First-principles data

Pb2STe (P4/nmm), at 4.5 GPa
functional: r²SCAN
lattice constant a: 4.334 Å
lattice constant c: 12.18 Å
density: 8.335 g/cm³
mean distance to the nearest neighbour: 2.929 Å
shortest distance from S to its first shell of neighbours: 2.876 Å
longest distance from S to its first shell of neighbours: 3.064 Å

Sr4AuInN2 (Amm2), +3.6% uniaxial strain along [100]
functional: GGA-PBEsol
lattice constant a: 5.417 Å
lattice constant b: 3.696 Å
lattice constant c: 19.61 Å
density: 5.838 g/cm³
mean distance to the nearest neighbour: 2.638 Å
shortest distance from In to its first shell of neighbours: 2.958 Å

Li₂PdH₄ (I4/mmm)
functional: GGA-PBEsol
lattice constant a: 4.767 Å
lattice constant c: 5.565 Å
density: 3.265 g/cm³
mean distance to the nearest neighbour: 1.796 Å

CoPd₃Ni₂Si₃ (I4̄m2), at 12 GPa
functional: r²SCAN
lattice constant a: 3.848 Å
lattice constant c: 16.26 Å
density: 7.997 g/cm³
mean distance to the nearest neighbour: 2.348 Å
shortest distance from Si to its first shell of neighbours: 2.344 Å
longest distance from Si to its first shell of neighbours: 2.359 Å

corundum-type gallium oxide, +0.75% uniaxial strain along [1-100]
functional: GGA-PBEsol
lattice constant a: 5.031 Å
lattice constant c: 13.44 Å
density: 6.376 g/cm³
mean distance to the nearest neighbour: 1.930 Å
shortest distance from O to its first shell of neighbours: 1.928 Å
longest distance from O to its first shell of neighbours: 2.093 Å
experiment: unstrained Ga2O3 (alpha, R-3c): density 6.44 g/cm³; unstrained Ga2O3 (α (corundum type), R-3c): a = 4.979, c = 13.429 Å (297 K, X-ray diffraction)

BaSrZr₂O₆ (Amm2)
functional: GGA-PBEsol
lattice constant a: 8.302 Å
lattice constant b: 5.873 Å
lattice constant c: 5.894 Å
density: 5.817 g/cm³
mean distance to the nearest neighbour: 2.200 Å

NbTiSe₃Te (P3m1)
functional: r²SCAN+rVV10
lattice constant a: 3.536 Å
lattice constant c: 12.93 Å
density: 5.994 g/cm³
mean distance to the nearest neighbour: 2.622 Å
shortest distance from Nb to its first shell of neighbours: 2.587 Å
longest distance from Nb to its first shell of neighbours: 2.803 Å

ordered Ge₁.₅Sn₁.₅N₄ (Pm), +2% uniaxial strain along [001]
functional: GGA-PBE
lattice constant a: 8.474 Å
lattice constant b: 3.282 Å
lattice constant c: 8.710 Å
density: 5.439 g/cm³
mean distance to the nearest neighbour: 1.917 Å
shortest distance from N to its first shell of neighbours: 1.861 Å